Calculated properties

* Ta3V3Pt2 (R32): r²SCAN average spin moment per V atom including induced moments 0.78 μB
* triclinic C16H18Cu4I4N6 (#2): HSE calculated smallest direct gap 1.88 eV, calculated band gap including spin-orbit coupling 1.74 eV, calculated minimum direct band gap with spin-orbit coupling 1.78 eV
* orthorhombic LiMnIn2Br5 (#36): r2SCAN+U+rVV10 electron effective mass me* along the a direction 0.31 mₑ, effective mass of electrons along the crystallographic c axis 0.55 mₑ, me* along b 11 mₑ
* cubic Ca4SiP4 (#218): r²SCAN formation energy -1.23 eV atom⁻¹
* Y6InSe3S2 (C2/m): r²SCAN elastic constant C11 165 GPa, elastic constant C12 26.8 GPa, elastic constant C13 30.7 GPa, elastic constant C22 128 GPa, elastic constant C23 78.3 GPa, elastic constant C33 126 GPa
* triclinic C38H8F20Mo2N2O8 (#2): r2SCAN+rVV10 calculated smallest direct gap 1.36 eV
* tetragonal zinc indium telluride (#111): r2SCAN+rVV10 bulk modulus 35 GPa
* KBaCoH6 (F-43m): HSE calculated Eg 4.29 eV